The Hf-Hf pair (HfAl–HfAl) in α-Al₂O₃ (charge -1, spin 1/2, about Ci symmetry, nucleus: Al with 6 O at 1.83 to 1.99 Å, 3.23 Å from the atom with the most spin, mean of 2 alike) was studied in HSE06 (remark: the isotropic part lacks core polarization), where its isotropic ²⁷Al hyperfine coupling a equals 20.2 MHz and its axial ²⁷Al hyperfine coupling b (A∥ = a + 2b) equals 0.43 MHz.
The C-Ca pair (CN–CaAl) in 2H-AlN (charge -1, spin 1/2, about C3v symmetry, nucleus: Al with 4 N at 1.87 to 1.89 Å, 4.16 Å from the atom with the most spin, mean of 6 alike) was studied in PBEsol on HSE06 geometries (remark: the isotropic part lacks core polarization), where its isotropic ²⁷Al hyperfine coupling a equals 1.48 MHz and its axial ²⁷Al hyperfine coupling b (A∥ = a + 2b) equals 0.58 MHz.